First-principles data

Q: What does r2SCAN on HSE06 geometries give for interstitial H next to interstitial O in monoclinic HfO2 [P21/c] (charge 0, spin 1/2, about C1 symmetry) (remark: this charge is never the stable one)?
A: The net spin on all the H atoms is 0.00 electrons, the net spin on all the Hf atoms is -0.02 electrons and the net spin on all the O atoms is 1.01 electrons.